Computed values

Compound & Symmetry & Case & Method & Remark & Isotropic ¹³⁷Ba hyperfine coupling a [MHz] & Anisotropic ¹³⁷Ba hyperfine parameter b (A∥ = a + 2b) [MHz] \\
\hline
monoclinic HfO2 & P21/c & Ba on Hf's site next to S on O's site, charge -1, spin 1/2, on the O site with 3 Hf at a mean 2.08 Å, about C1 symmetry, nucleus: Ba with 6 O at 2.36 to 2.61 Å and 1 S at 2.97 Å, part of the defect, 2.97 Å from the atom with the most spin & HSE06 hybrid DFT & this charge is never the stable one; the isotropic part lacks core polarization & 54.1 & 19.3 \\